Simulation summary

α-cristobalite SiO2(101) surface with a single-silanol density of 4.9 nm⁻², reaction O-Hf(OMe)3* → O-HfH(OMe)2* + H2C=O (β-hydride elimination; following O-H* + Hf(OMe)4 → O-Hf(OMe)3* + MeOH; the grafted Hf is bonded to one O and one OH of the surface), 1.63 nm² cell; r2SCAN+rVV10; d(Hf-H) of the new bond, product 1.84 angstrom